Calculated properties

[r2SCAN] amorphous InGaZnO4, O atom (bonded to 2 In and 1 Ga at 1.83 to 2.10 Å), defect-free, quenched sample 6 (remark: such values missed their lab check; a learned potential made the glass): ¹⁷O quadrupole coupling constant (C_Q) = 3.96 MHz, ηQ = 0.23